Computed values

trigonal CaBi$_2$O$_6$ (No. 162) | r2SCAN | static permittivity: 11.2
vuagnatite (CaAlSiO$_4$(OH)) | r2SCAN | elastic constant (C44): 83.3 GPa | elastic constant (C55): 95.7 GPa | elastic constant (C66): 78.1 GPa